| Crystal | Space group | Case | Theory | Calculated band gap Eg [eV] |
|---|---|---|---|---|
| RhPdZnAl | P4mm | (110) surface, 8.5 Å film | BLYP | 0.00 |
| CoMoVTi | P4mm, #99 | (110)-oriented surface, film 4.3 angstroms in thickness | DFT-HSE06 | 0.00 |
| Mg3Gd2Ni2 | Cmmm | - | DFT-HSE06 | 0.00 |
| K2TlPO4 | Imm2 | (100) surface, 11.3 Å film | HISS | 5.09 |
| Mg3ZnGa4 | Immm | - | vdW-DF3-opt1 | 0.00 |
| Rh4FeZrMg2 | P4/mmm, #123 | - | PBEsol+DMFT | 0.00 |
| Tl2PdF6 | P-3m1, #164 | (10-10)-oriented surface, film 10.2 angstroms in thickness | DFT-PBEsol | 1.69 |
| Zn2BeMgTe4 | P3m1, #156 | - | HISS | 2.96 |
| Sc5AsSe5 | C2/m, #12 | (100)-oriented surface, film 11.4 angstroms in thickness | DFT-HSE06 | 0.00 |
| SrS3 (strontium trisulfide) | P-42_1m, #113 | (100)-oriented surface, film 16.6 angstroms in thickness | GW (G0W0 from r2SCAN) | 3.22 |
| Zn4Zr5Mg | P4/mmm, #123 | (101)-oriented surface, film 9.7 angstroms in thickness | DFT-HSE06 | 0.00 |
| ZnCaSbH | R-3m, #166 | (11-20)-oriented surface, film 6.5 angstroms in thickness | HISS+SOC | 1.38 |
| Al3Ga2Hf | P-4m2, #115 | - | rev-vdW-DF2 | 0.00 |
| Pt7Hf | I4/mmm, #139 | (100)-oriented surface, film 5.9 angstroms in thickness | DFT-HSE06 | 0.00 |
| AgMgF4 | P2_1/c, #14 | (001)-oriented surface, film 13.5 angstroms in thickness | r2SCAN+SOC | 0.00 |
| InAu4Si | P-1, #2 | - | DFT-HSE06 | 0.00 |